Computed values

## *CH2CHCHO → *CH2CHCO + *H over Ru(0001)
harmonic transition-state theory on r2SCAN+rVV10//rev-vdW-DF2 results
remark: the same calculation in rev-vdW-DF2 missed its lab check on barriers
log10 of the forward rate constant in s⁻¹ (200 °C): 12.3
log10 of the forward rate constant in s⁻¹ (300 °C): 12.4
log10 of the forward rate constant in s⁻¹ (400 °C): 12.5
log10 of the backward rate constant in s⁻¹ (300 °C, per site at unit coverages): 8.1
log10 of the reaction probability per collision from the gas (300 °C): 0.0

## amorphous In-Zn oxide (In:Zn = 1:3), O atom (bonded to 3 In and 1 Zn; 2.74 Å from the defect) at an O vacancy holding two H (charge 0; as two H on metals; the missing O was bonded to 1 In and 3 Zn; nearest metals Zn at 2.1 Å, Zn at 2.1 Å, Zn at 2.3 Å, In at 2.3 Å and Zn at 3.2 Å)
HSE06 on r2SCAN geometries results
remark: such values missed their lab check; a learned potential made the glass
quadrupole coupling C_Q of ¹⁷O: 2.88 MHz

## reaction Al(N(CH3)2)2(Cp)* → Al(N(CH3)2)2* + (Cp)* on Al-terminated RuAl(100)
RPBE//rev-vdW-DF2 results
remark: this method puts whole depositions too far uphill
reaction energy (each species adsorbed separately): -0.29 eV

## gaseous tetrafluorooxotungsten (WOF4), O atom (bonded to W), molecule in isolation
RPBE ΔSCF on r2SCAN+rVV10 geometries results
remark: its lab check passed, but lacked some of these elements
core-level O 1s binding energy (from the vacuum level, calibrated to one measured line): 539.42 eV
core-level O 1s binding-energy shift (relative to O bonded to 2 H in gaseous H2O): -0.48 eV

## gaseous PdOCl, name: chlorooxopalladium
ωB97M-V without VV10//ωB97X-D3(BJ) results
remark: not checked against measurements
mean static electronic polarizability: 8.28 Å³

## gas-phase dissociative ionization e⁻ + NHiPr → iPr + NH⁺ + 2 e⁻, parent molecule: isopropylaminyl radical
B2GP-PLYP-D3(BJ)//ωB97X-D3(BJ) results
remark: not checked against measurements; a ground state's spin is unsure
thermochemical threshold energy at 0 K: 16.73 eV

## gaseous Mo(NtBu), name: (tert-butylimido)molybdenum
PBE0-D3(BJ)//ωB97X-D3(BJ) results
remark: the singlet is spin-contaminated, so the true gap is probably about twice this; a ground state's spin is unsure
electronic energy of the singlet relative to the triplet: 0.31 eV

## cubic BN, copper-on-boron substitution
r²SCAN results
remark: the spin is unsure
unpaired electrons (charge +1): 3
unpaired electrons (charge 0): 2
unpaired electrons (charge -1): 1
unpaired electrons (charge -2): 0.0
local moment on the Cu atom (charge +1, in its PAW sphere): 0.88 μB
local moment on the Cu atom (charge 0, in its PAW sphere): 0.75 μB

## *BHBr → *BH + *Br over W(110)
optB88-vdW//rev-vdW-DF2 results
remark: the same calculation in rev-vdW-DF2 missed its lab check
activation barrier from the adsorbed reactant: 0.23 eV

## elementary step SiCl3I* + * → SiCl2I* + Cl* on NiSi2(111) with Si termination
harmonic transition-state theory on rev-vdW-DF2 results
remark: this method missed its lab check on barriers
log10 of the forward rate constant in s⁻¹ (200 °C): 3.9
log10 of the forward rate constant in s⁻¹ (300 °C): 5.6
log10 of the forward rate constant in s⁻¹ (400 °C): 6.8
log10 of the backward rate constant in s⁻¹ (300 °C, per site at unit coverages): -4.3
log10 of the reaction probability per collision from the gas (300 °C): -7.2

## gaseous RhOBr2⁺, triplet, cation of: dibromooxorhodium
ωB97M-V//ωB97X-D3(BJ) results
remark: the singlet is spin-contaminated, so the true gap is probably about twice this
electronic energy of the singlet relative to the triplet: 0.13 eV

## dissociation of gaseous Ta(NH2)3 into Ta(NH2)2 and NH2
B2GP-PLYP-D3(BJ)//ωB97X-D3(BJ) results
remark: not checked against measurements
bond dissociation energy at 0 K: 4.32 eV